Simulation summary

* Fe2TiO5 (Pm): r²SCAN+U gain of the lowest order found, collinear or not, over the try's own 17.0 meV per magnetic atom, gain of a non-collinear order with the crystal held 14.6 meV per magnetic atom, angle between the nearest spins that lie on no one line 90 °, gain of a non-collinear order over the lowest collinear one 17.0 meV per magnetic atom, gain of a non-coplanar order over the lowest flat or collinear one 0.0 meV per magnetic atom, lead of the lowest order, collinear or not, over parallel spins 227 meV per magnetic atom
* MnSc<sub>2</sub>In<sub>2</sub>Al<sub>3</sub>O<sub>12</sub> (P-6m2): DFT-r2SCAN gain of the lowest order found, collinear or not, over the try's own 14.8 meV per magnetic atom, gain of a non-collinear order with the crystal held 16.2 meV per magnetic atom, angle between the nearest spins that lie on no one line 120 °, gain of a non-collinear order over the lowest collinear one 14.8 meV per magnetic atom, gain of a non-coplanar order over the lowest flat or collinear one 0.0 meV per magnetic atom, lead of the lowest order, collinear or not, over parallel spins 162 meV per magnetic atom